First-principles data

Crystal, System, Theory, Remark, Equilibrium trap charge state with E_F at E_v of a-Al₂O₃ [e], q at E_F = E_CBM of amorphous Al₂O₃ [e]
interstitial H near the interface of amorphous Al2O3 on amorphous SiO2, "4.3 Å into the amorphous SiO2 from interface 2, bonded to 1 O at charge +1, bonded to 1 Si at charge -1", HISS, one site in one model; shallow levels aren't counted; its depth differs with its charge, 1, -1